Calculated properties

compound, case, functional, remark, "O 1s binding energy shift without final-state effects, relative to the O average in the defect-free film [eV]", change in the atom's initial-state O 1s binding energy on introducing the defect [eV]
underdense amorphous InGaZnO4 of density 5.53 g/cm³, "O atom (bonded to 1 Ga and 2 Zn; 3.07 Å from the defect) at an O vacancy (charge 0; the missing O was bonded to 2 In and 1 Ga; nearest metals Ga at 1.8 Å, In at 1.8 Å, In at 2.7 Å, Ga at 2.9 Å and Zn at 3.3 Å)", r²SCAN, not checked against measurements; a learned potential made the glass; with the core hole its sign may differ, -0.33, -0.21